Computed values

[r²SCAN] HgMgTeSe (Pmm2): highest zone-centre vibration of the computed cell = 271.1 cm⁻¹, energy of mixing from MgHgTe2 and MgHgSe2 in the P-4m2 structure = 14.09 meV/atom
[r²SCAN] Ba3Sc4O9 (R-3), +4.5% biaxial strain in the (11-20) plane, other dimensions held: energy relative to the unstrained cell = 52.41 meV/atom, mean in-plane stress, positive in tension = 11.67 GPa
[HSE] Cd3MgS3Te (P3m1): calculated band gap = 1.02 eV
[DSH] Cs2Sb2SeTe3 (P1): calculated band gap = 2.27 eV
[r2SCAN+rVV10] Zr3Te4 (R-3m): volume = 28.0 Å³ per atom
[HSE12] AlTl2H5 (P4/mmm): calculated smallest direct gap = 2.175 eV, hole mass (harmonic mean over directions) = 0.371 m_e
[r2SCAN+D3(BJ)] MgRb2CsBr5 (Immm), ε_biax = +1.5% in the (100) plane: lowest optical phonon at the zone centre (negative if imaginary) = 41.61 cm⁻¹, mean electronic relative permittivity = 2.661, long-wavelength refractive index (mean over directions) = 1.631
[r²SCAN] AlCs2AgF6 (Fm-3m): lowest optical phonon at the zone centre (negative if imaginary) = 79.05 cm⁻¹, mean lattice thermal conductivity at 300 K = 1.873 W/(m K), mean lattice thermal conductivity at 300 K with a single isotope of each element = 1.874 W/(m K)
[LDA] Al4AgMg (C2/m): density of states within about 0.2 eV of the Fermi level = 0.368 states/eV per atom
[SOGGA] FeMnCa4N4 (Cm) (remark: not the ground state): volume = 14.8 Å³ per atom
[GGA-PBEsol] Cd3HgBi4As4 (P3m1): volume = 25.7 Å³ per atom
[GGA-PBEsol] Zn3Cd2Se5 (Imm2): volume = 24.5 Å³ per atom
[r2SCAN0] Ga2MgSiN4 (I-42m), +3% biaxial strain in (001), no Poisson relaxation: calculated smallest direct gap = 4.789 eV
[HSE06@PBE] Mg4Se3S (Pm-3m): calculated band gap = 2.86 eV
[GGA-PBEsol] Ca4SeSF4 (C2/m): shear modulus (Hill average) = 38.75 GPa, Young's modulus (Hill average) = 97.71 GPa, highest zone-centre vibration of the computed cell = 319.0 cm⁻¹, energy of mixing from Ca2SF2 and Ca2SeF2 in the P-3m1 structure = 4.063 meV/atom, Poisson's ratio (Hill average) = 0.261, longitudinal speed of sound in a polycrystal = 6.021 km/s
[GGA-PBEsol] TaHfSi (Ima2): resistivity at 300 K = 28.0 μΩ cm
[r²SCAN] ZrBaAsPO8 (Cm): lattice constant a = 8.581 Å, lattice constant b = 5.464 Å, lattice constant c = 7.953 Å, density = 4.126 g/cm³, mean distance to the nearest neighbour = 1.738 Å, β of the conventional cell = 93.35 °
[HSE] MoO3-II (P21/m), +1.5% uniaxial strain along [001]: calculated band gap = 3.26 eV [measured: unstrained MoO3 (Pnma): band gap = 2.9 eV]
[SCAN] HgRbF (P4/nmm): volume = 26.1 Å³ per atom
[r2SCAN+D3(BJ)-ATM] MgLaLuSiO6 (R3): mean electronic relative permittivity = 4.062, long-wavelength refractive index (mean over directions) = 2.016, birefringence (extraordinary less ordinary index) = -0.029
[HSE12s] Au4Pd4Ge (I4/mmm) (remark: without LO-TO splitting): top optical phonon = 181 cm⁻¹
[r²SCAN] SnGaNaS4 (I-4): energy of formation = -0.86 eV per atom
[PET-MAD-S 1.6 (machine-learned potential)] CdLiKS2 (P3m1): bulk modulus = 37 GPa
[GGA-PBEsol] Hg4CdMg2S7 (R3m), +1.5% biaxial strain in (0001), no Poisson relaxation: energy relative to the unstrained cell = 4.592 meV/atom, mean in-plane stress, positive in tension = 1.950 GPa